When osmium replacing indium in bixbyite indium sesquioxide (In site in a shell of 6 O, mean radius 2.19 Å, charge states +3 and +2 with net moments of 2 μB and 3 μB respectively, the +2 state being metastable) is calculated with DD-r2SCAN, the (+3/+2) CTL above the VBM is 1.28 eV and the (+3/+2) CTL below the CBM is 2.24 eV.

When the band of the bend of OH bonded to Si (mixed with the Si-O stretch of OH bonded to Si; motion of the slab's own bonds; the highest in wavenumber of 3 such; one mode per cell) at the reacting site before the step O-H* + O-MoOCl3* → (O)2MoOCl2* + HCl (earlier: MoOCl4 binds at O-H and loses Cl as HCl) on a-SiO2 terminated by OH at an areal density of 4.1 nm⁻² (slab model with a cell area of 1.5 nm²) is calculated with PBEsol (remark: such values missed their lab check in r2SCAN+rVV10; one small patch, and a learned potential made the glass), the harmonic vibrational wavenumber ν̃ is 968 cm⁻¹.

We ran r²SCAN on C on Si sites at the coincidence-matched bcc Ta(110)/B20 CoSi(001) interface (one solute per 1.15 nm² of interface, lattice-matched at 6:15 surface cells with a 1° twist, mismatch strain of 2.7% and -3.2% taken up by Ta) (remark: not checked against measurements; an idealized interface, with no sites tried inside the Ta; r2SCAN probably overstates its magnetism; a lower structure may exist; a lower, rearranged form isn't counted; may not be fully relaxed; the host has moments that may be an artifact; the interface was relaxed in a higher electronic state; the conductor would break within itself first) and found that its surface segregation energy (bulk CoSi substitutional site → Ta fracture face, negative if segregation is favored) is -3.37 eV.

We ran HSE06 on In on Hf's site near the interface of amorphous HfO2 on amorphous InGa3Zn2O8 (5.7 Å into the amorphous HfO2 from interface 2, at a site bonded to 7 O) (remark: one site in one model; a metastable level; involves a charge at which the stack's own anions bond to each other; not converged with the cell's size; this method missed its lab check; includes rebonding) and found that its ΔQ between the relaxed geometries of charge states +1 and 0 is 11.3 amu^½ Å.

We ran r²SCAN on Ge on Al's site next to Si on Al's site in alpha-Al2O3 in R-3c (charge -2, C3 symmetry, local vibrational mode: the 2nd highest of 2) (remark: its lab check passed, but had no case like this; may lie within the host's longitudinal optical band) and found that its change in harmonic wavenumber when the defect's silicon-28 atom is replaced by silicon-30 is -3.3 cm⁻¹.

We ran r2SCAN+rVV10 on the band of the rock of CH3 bonded to N (the highest in wavenumber of 3 such; 3 modes per cell) at the reacting site after the step O-H* + Hf(NMe2)4 → O-Hf(NMe2)3* + HNMe2 on (10-10) surface of AlN with one OH group bonded to each outermost aluminum and one hydrogen atom to each outermost nitrogen (slab model with a cell area of 0.9 nm²) (remark: noisy force constants; the product may have lower forms) and found that its intensity-weighted band center in the harmonic approximation is 1269 cm⁻¹.

When a Zn atom (with a share of the trapped electrons; neighbours O at 1.99, 2.00 and 2.19 Å; nearest metal Ga at 2.44 Å; 1.75 Å from the defect) at an O vacancy (charge 0; the missing O was bonded to 1 Ga and 3 Zn; nearest metals Ga at 1.6 Å, Zn at 1.7 Å, Zn at 2.6 Å, Zn at 2.8 Å and Ga at 3.2 Å) in amorphous Ga-Zn mixed oxide with a molar Ga-to-Zn ratio of 1:5 is calculated with r²SCAN (remark: such values missed their lab check; a learned potential made the glass), the C_Q (e²qQ/h) of ⁶⁷Zn is 25.7 MHz and the quadrupolar asymmetry parameter η_Q is 0.81.

We ran HSE06 on r2SCAN geometries on an O atom (bonded to 2 Ga and 1 Zn; 3.59 Å from the defect) at an O vacancy (charge 0; the missing O was bonded to 1 Ga and 3 Zn; nearest metals Ga at 1.6 Å, Zn at 1.6 Å, Zn at 2.1 Å, Zn at 2.4 Å and Ga at 3.4 Å) in amorphous In-Ga-Zn-O (In:Ga:Zn = 1:3:6) (remark: such values missed their lab check; a learned potential made the glass) and found that its ¹⁷O NMR quadrupolar coupling parameter C_Q is 4.16 MHz.

When a 3-atom Fe cluster on Cu(111) (lowest heaped or upright form) is calculated with r2SCAN+rVV10, the min. d(Fe–Fe), intracluster is 2.27 Å, the nearest-neighbor distance to a surface Cu atom is 2.44 Å, the net atomic charge summed over the cluster, Bader method is 0.60 e, the Hirshfeld-partitioned net spin moment on the supported cluster is 9.9 μ_B and the cluster/support interaction energy with the isolated cluster kept at its adsorbed geometry (positive for attraction) is 4.85 eV.

We ran ωB97M-V//ωB97X-D3(BJ) on an intermediate in the gas-phase formation of ZrH2Cl2 and BH2Cl from ZrHCl3 and BH3 via ligand exchange (singlet state, old and new bonds both present) (remark: not checked against measurements) and found that its relative enthalpy ΔH at 298 K (isolated reactants taken as zero) is -86.2 kJ mol⁻¹.

We ran harmonic transition-state theory on rev-vdW-DF2 on the reaction Mo(CH2CHCH2)Cp(CO)2* → Mo(CH2CCH2)Cp(CO)2* + H* on Mo(111) (remark: this method missed its lab check on barriers; the barrier may be far too high, as the path may not begin at the reactant's lowest pose) and found that its 200 °C forward rate constant, log10(k/s⁻¹) is 5.0, its 300 °C forward rate constant, log10(k/s⁻¹) is 6.5, its 400 °C forward rate constant, log10(k/s⁻¹) is 7.6, its log10 of the backward rate constant in site⁻¹ s⁻¹ at 300 °C and unit coverages is 1.0 and its log10 of the reactive sticking probability at 300 °C is 0.0.

When interstitial Nb in a-SiCN:H with 39 at.% H (E_F halfway between the valence and conduction band edges) is calculated with HSE06 on r2SCAN geometries (remark: not checked against measurements; the glass is a bond-switching model; no lower charge was tried), the most stable charge state is 0.00 e.